Rh2SrB2 (space group Fddd), (110) slab by r2SCAN => E_vac − EF 3.96 eV
Ag2SbSe3 (space group Pnma), (102) slab by r²SCAN+rVV10 => E_vac − EF 5.23 eV
Al3RhZr2 (space group R-3m), (11-20) slab by r2SCAN => E_vac − EF 4.18 eV
Sc4GeTe3 (space group Cmmm), (201) surface by r2SCAN => E_vac − EF 3.52 eV